{"formula": "Pt1 Zn8", "sg": "I4/mmm", "xc": "DFT (r2SCAN)", "density of states within about 0.4 eV of the Fermi level [states/eV per atom]": 0.245}
{"formula": "Ag2 Cr2 Se6 Ti1", "sg": "P-31m", "xc": "DFT-PBEsol", "density of states within about 0.4 eV of the Fermi level [states/eV per atom]": 0.275, "shear modulus (Hill average) [GPa]": 19.15, "Young's modulus (Hill average) [GPa]": 52.69, "elastic constant C11 [GPa]": 108.6, "elastic constant C12 [GPa]": 50.05, "elastic constant C13 [GPa]": 57.52}
{"formula": "6R-TaSe2", "sg": "R3m", "case": "point defect Ca_Ta (site 2 of 2), site fraction 1/8", "xc": "DFT (LDA)", "density of states within about 0.4 eV of the Fermi level [states/eV per atom]": 0.497}
{"formula": "Ga5 Ir1 Zr3", "sg": "P31m", "xc": "DFT (r2SCAN)", "density of states within about 0.4 eV of the Fermi level [states/eV per atom]": 0.404}
{"formula": "Ca3 Ni8 Y1", "sg": "Cm", "xc": "HSEsol", "density of states within about 0.4 eV of the Fermi level [states/eV per atom]": 0.509}
{"formula": "Au3 Cu4 Pd1 Sn4", "sg": "I4mm", "xc": "DFT (r2SCAN)", "remark": "doubtful", "density of states within about 0.4 eV of the Fermi level [states/eV per atom]": 0.317}
{"formula": "Au13 Cu3", "sg": "Amm2", "xc": "DFT (r2SCAN)", "density of states within about 0.4 eV of the Fermi level [states/eV per atom]": 0.262}
{"formula": "Ir2 Rh1 Te6", "sg": "C2/m", "case": "point defect Bi_Te (next to 3 Ir), 4.17% Bi doping", "xc": "TASK", "density of states within about 0.4 eV of the Fermi level [states/eV per atom]": 0.248}
{"formula": "Cu2ZnAsS4", "sg": "I-42m", "case": "Cl substituting for S, 1 in 16", "xc": "r²SCAN+SOC", "density of states within about 0.4 eV of the Fermi level [states/eV per atom]": 0.273}
{"formula": "CuAl2O4", "sg": "Fd-3m", "case": "Re substituting for Al, 1 in 8", "xc": "v2-sregTM", "density of states within about 0.4 eV of the Fermi level [states/eV per atom]": 0.434, "spin polarisation near the Fermi level [%]": -31.39, "net spin moment of the cell [μB]": 1.917, "largest spin moment on one atom [μB]": 0.520}
{"formula": "Bi1 In5", "sg": "R32", "case": "point defect V_In^{0} (next to 3 Bi and 9 In), 24 atoms per supercell", "xc": "DFT (r2SCAN)", "density of states within about 0.4 eV of the Fermi level [states/eV per atom]": 0.473}
{"formula": "Mn2 Ti3 Zr1", "sg": "P4/mmm", "xc": "r²SCAN+rVV10", "density of states within about 0.4 eV of the Fermi level [states/eV per atom]": 1.048}
{"formula": "9R-BaRuO3", "sg": "R-3m", "case": "point defect Se_O (site 1 of 2), site fraction 1/18", "xc": "vdW-DF3-opt1", "density of states within about 0.4 eV of the Fermi level [states/eV per atom]": 0.601}
{"formula": "C8 Si5 Ta3", "sg": "Pm", "case": "point defect B_Si (site 3 of 5), site fraction 1/10", "xc": "DFT-PBEsol", "density of states within about 0.4 eV of the Fermi level [states/eV per atom]": 0.337}
{"formula": "Cu1 Mn1 Pd6 Pt8", "sg": "Cmmm", "xc": "DFT-PBEsol", "density of states within about 0.4 eV of the Fermi level [states/eV per atom]": 1.195, "spin polarisation near the Fermi level [%]": 7.61, "largest spin moment on one atom [μB]": 3.622, "energy of mixing from MnPt4Pd3 and CuPt4Pd3 in the I4/mmm structure [meV/atom]": 2.076}
{"formula": "hR24-WB3", "sg": "R-3m", "case": "point defect Al_B, site fraction 1/24", "xc": "optB88-vdW", "density of states within about 0.4 eV of the Fermi level [states/eV per atom]": 0.115}